Task: estimate the RPA@r2SCAN result for h-BN-type magnesium oxide.
Answer: formation energy -3.00 eV per atom
In the lab, MgO (periclase, Fm-3m) shows a formation enthalpy of -601.24 kJ/mol (298.15 K).

Q: What does r²SCAN give for chalcopyrite zinc silicon nitride (remark: without LO-TO splitting)?
A: The highest-frequency Γ mode without LO–TO splitting is 894 cm-1.

Task: estimate the HSE result for Mg₄Si₃GeN₈ in P1, no. 1 (-1.2% strain applied along the [010] axis).
Answer: theoretical direct band gap 5.571 eV

Q: What does PET-OMat-S (machine-learned potential) give for GaAgGeSe₄ in I-4, no. 82?
A: The lowest zone-center optical phonon frequency (negative if imaginary) is 45.88 cm-1.